First-principles data

monoclinic HfO$_{2}$ [P2$_{1}$/c, #14], $\mathrm{Na_{Hf}}$, net spin 0 μB at charge -1 and 1 μB at charge -2 by HSE06 (remark: one charge is never the lowest (negative U); one vibration describes it poorly; such values missed their lab check) -> effective phonon energy at charge -1, -1/-2 configuration coordinate 61 meV, S (q = -2, from the q = -1 geometry) 84, effective phonon energy at charge -2, -1/-2 configuration coordinate 53 meV